Simulation summary

PET-OMat-S (machine-learned potential) run on trigonal C3Si2Sn3 (No. 156) finished: lowest optical phonon at the zone centre (negative if imaginary) = 30.05 cm⁻¹
DFT (r2SCAN) run on Bi2S3, 2D sheet finished: lowest optical phonon at the zone centre (negative if imaginary) = 29.35 cm⁻¹